DFT results

Crystal & Space group & Method & Result \\
\hline
Pr2Sm3NpN6 & C2/m & r²SCAN & total moment (4f moments not included) 0.00 μB per formula unit \\
Zn2MnI6 & C2/m & HSE & largest magnitude of the magnetisation integrated over one Mn-centred atomic sphere 4.60 μB \\
LiZnAsS4 & I-4 & r²SCAN & volume per atom 22 Å^3/atom \\
manganese vanadium oxide MnV$_{5}$O$_{12}$ & C2 & r2SCAN+U & energy above the convex hull 40 meV per atom; D$_{calc}$ 3.38 g/cc \\